Calculated properties

formula  system  functional  remark  position of the reacted slab's lowest empty electronic state relative to E_vac after release of any product gas [eV]
non-crystalline SiO2 bearing 4.1 surface OH groups per nm²  reaction O-H* + SiMe(OMe)3 → O-SiMe(OMe)2* + MeOH (first ligand exchange), simulation cell of area 1.45 nm²  HSE06-D3(BJ)//r²SCAN+rVV10  one patch of a glass that a learned potential made  -1.43